Calculated properties

According to r²SCAN, La3RuCu in P-1 has an average QTAIM charge of La of 0.92 e, an average QTAIM charge of Ru of -1.60 e and an average QTAIM charge of Cu of -1.17 e. According to r2SCAN+U, AgMn3(H2AsO4)(AsO4)2 in C2/c has an average QTAIM charge of Ag of 0.69 e, an average QTAIM charge of Mn of 1.61 e, an average QTAIM charge of H of 0.67 e, an average QTAIM charge of As of 2.83 e and an average QTAIM charge of O of -1.28 e. At the r²SCAN level, YNiAl2 in Cmcm shows an average QTAIM charge of Y of 1.59 e, an average QTAIM charge of Ni of -3.19 e and an average QTAIM charge of Al of 0.80 e. According to r²SCAN, ZrCo6Al5 in Cmmm has an average QTAIM charge of Zr of 1.41 e, an average QTAIM charge of Co of -1.74 e and an average QTAIM charge of Al of 1.80 e. At the r²SCAN level, PdPt2Cu in P4/mmm shows an average QTAIM charge of Pd of 0.13 e, an average QTAIM charge of Pt of -0.27 e and an average QTAIM charge of Cu of 0.42 e. At the r2SCAN+rVV10 level, RuS in P4/nmm shows an average QTAIM charge of Ru of 0.42 e and an average QTAIM charge of S of -0.42 e. At the r²SCAN level, Sc4Cu2GaAl in R-3m shows an average QTAIM charge of Sc of 1.45 e, an average QTAIM charge of Cu of -1.32 e, an average QTAIM charge of Ga of -1.89 e and an average QTAIM charge of Al of -1.27 e. According to r2SCAN+rVV10, AsP in C2/m has an average QTAIM charge of As of 0.15 e and an average QTAIM charge of P of -0.15 e. At the r²SCAN level, YHfPd4Al2 in P-6m2 shows an average QTAIM charge of Y of 1.78 e, an average QTAIM charge of Hf of 1.81 e, an average QTAIM charge of Pd of -1.67 e and an average QTAIM charge of Al of 1.55 e. At the r²SCAN level, VNi5Al4 in P4/mmm shows an average QTAIM charge of V of 1.00 e, an average QTAIM charge of Ni of -1.70 e and an average QTAIM charge of Al of 1.88 e. At the r2SCAN+rVV10 level, K6PtAs2 in R-3m shows an average QTAIM charge of K of 0.70 e, an average QTAIM charge of Pt of -1.09 e and an average QTAIM charge of As of -1.55 e. According to r2SCAN+rVV10, Ac5Pu2S12 in C2/m has an average QTAIM charge of Ac of 2.12 e, an average QTAIM charge of Pu of 1.96 e and an average QTAIM charge of S of -1.21 e. At the r²SCAN level, LiCuZrSeS2 in Cmcm shows an average QTAIM charge of Li of 0.92 e, an average QTAIM charge of Cu of 0.34 e, an average QTAIM charge of Zr of 2.11 e, an average QTAIM charge of Se of -1.04 e and an average QTAIM charge of S of -1.16 e. According to r2SCAN+rVV10, C26H34N2O4 in P-1 has an average QTAIM charge of C of 0.23 e, an average QTAIM charge of H of 0.03 e, an average QTAIM charge of O of -1.18 e and an average QTAIM charge of N of -1.19 e. At the r²SCAN level, Y2GeSi in Amm2 shows an average QTAIM charge of Y of 1.52 e, an average QTAIM charge of Ge of -1.56 e and an average QTAIM charge of Si of -1.49 e. At the r²SCAN level, Gd5Tc2O12 in C2/m shows an average QTAIM charge of Gd of 2.17 e, an average QTAIM charge of Tc of 2.13 e and an average QTAIM charge of O of -1.26 e.